Calculated properties

At the MS1 level, a neutral vacant aluminum site (Va_Al) in Ti4Al3 (Cmmm) (28-atom cell) shows a N(E) within ~0.4 eV of EF of 0.714 states/eV per atom. According to PBEsol+D3, a boron-on-silicon substitution (B_Si) in SiTe2 (C2/c) (1 in 12) (remark: doubtful: it includes the strain energy of another functional's geometry) has a ΔE_sub of 1.4 eV. At the GGA-PBEsol level, Sc2Pt5Ge (Pbam) shows a N(E) within ~0.4 eV of EF of 0.550 states/eV per atom. At the HSE level, Nb (Fd-3m) shows a N(E) within ~0.4 eV of EF of 0.840 states/eV per atom. According to r²SCAN, the (100) surface of TiV5 (Cmmm) (8.6 Å film) has a work function Φ of 4.8 eV. According to r²SCAN, the (001) Ag8Sn surface (I4/mmm) (6.1 Å film) has a mean distance to the closest neighbouring atom of 2.873 Å, a geometric slab thickness excluding atomic radii of 4.100 Å and a shortest interatomic distance of 2.847 Å. At the r²SCAN level, a gallium-on-iron substitution (Ga_Fe) in Zr3FeN (Cmcm) (1 in 6) shows a N(E) within ~0.4 eV of EF of 0.652 states/eV per atom. According to DFT-LDA, Hg substituting for Cd (site 1 of 2) in CdZnS2 (Cm) (1 in 8) (remark: doubtful: it includes the strain energy of another functional's geometry) has a ΔE_sub of 0.8 eV. At the HSE level, SnSi4 (Imm2) shows a computed bandgap of 0.8 eV. According to r²SCAN+SOC, HfTa3C2As2 (P3m1) has a N(E) within ~0.2 eV of EF of 0.246 states/eV per atom. At the GGA-PBEsol level, a neutral C interstitial in Zr2Ru3In (P4/mmm) (24-atom cell) shows a N(E) within ~0.4 eV of EF of 0.404 states/eV per atom. According to r²SCAN, CoPt8 (I4/mmm) has a computed bandgap of 0.0 eV. According to GGA-PBEsol, the (11-20) surface of RuO3 (P6322) (4.7 Å film) has a specific surface energy of 0.8 J m-2. According to r²SCAN, a silver-on-palladium substitution (Ag_Pd) (8-fold site) in YPd3Ga4 (P4/mmm) (16.7% Ag) has a N(E) within ~0.4 eV of EF of 0.438 states/eV per atom. At the LDA (VWN) level, MnS2 (P-3m1) shows a N(E) within ~0.2 eV of EF of 0.483 states/eV per atom, a mean Fermi velocity ⟨vF⟩ of 2.260 10⁵ m/s, a degree of spin polarisation around EF of -33.62 % and a maximum spin magnetic moment on a single atom of 2.781 Bohr magnetons. Experimentally, MnS2 (pyrite, Pa-3) has an ordered moment of 5 μB (for Mn). According to HSE, Mg2ZnTe3 (Cc) has a computed bandgap of 2.8 eV.